DFT results

formula  symmetry  functional  result
IrNi₆Zn₃  P2₁/m, no. 11  r2SCAN  unsigned on-site spin magnetic moment (Ir, w/ SOC) 0.32 μB
Ir₂MgPtY₃Zn₂  Amm2, no. 38  r2SCAN  orbital-resolved DOS at E_F for Y 4d (eV⁻¹ per Y atom) 0.76; orbital-resolved DOS at E_F for Ir 5d (eV⁻¹ per Ir atom) 0.39; orbital-resolved DOS at E_F for Pt 5d (eV⁻¹ per Pt atom) 0.14; orbital-resolved DOS at E_F for Zn 3d (eV⁻¹ per Zn atom) 0.010
Fe₂PrSi₂  I4/mmm, no. 139  r2SCAN  density of states at the Fermi level 0.30 per eV per atom
As₄HfLa₃  Cmmm, no. 65  r2SCAN+rVV10  density of states at the Fermi level 0.25 per eV per atom
ZrTiAu4  P4/mmm  r2SCAN  logarithmic volume derivative of the magnetic moment 1.74; B 157 GPa
Au₆Pd₅Zr  Immm, no. 71  r2SCAN  electron occupation of the 4d subshell per zirconium atom 2.8; centre of gravity of the occupied Zr 4d states with respect to the Fermi energy -3.55 eV; electron occupation of the 4d subshell per palladium atom 9.4; centre of gravity of the occupied Pd 4d states with respect to the Fermi energy -2.39 eV; electron occupation of the 5d subshell per gold atom 9.7; centre of gravity of the occupied Au 5d states with respect to the Fermi energy -4.57 eV
MgScZr₂  Pmm2, no. 25  r2SCAN  real part of the dielectric constant at a wavelength of 633 nm -6.0; optical dielectric constant (imaginary part, 633 nm) 18
Nb₄TaTi₃  Immm, no. 71  r2SCAN  mean atomic volume 18 Å³/atom
AgMgRu₂Y₄  R3̄m, no. 166  r2SCAN  heat of formation -0.3 eV/atom
Ca₂HfN₄Nb  P2/m, no. 10  r2SCAN  orbital-resolved DOS at E_F for Ca 3d (eV⁻¹ per Ca atom) 0.14; orbital-resolved DOS at E_F for Hf 5d (eV⁻¹ per Hf atom) 0.19; orbital-resolved DOS at E_F for Nb 4d (eV⁻¹ per Nb atom) 0.83; orbital-resolved DOS at E_F for N 2p (eV⁻¹ per N atom) 0.095
MnPaSe₄Tl  P2₁/m, no. 11  r2SCAN+rVV10  calculated band gap E_g 0.6 eV
Be₄HfOs  F4̄3m, no. 216  r2SCAN  atomization energy per atom with SOC 5.36 eV/atom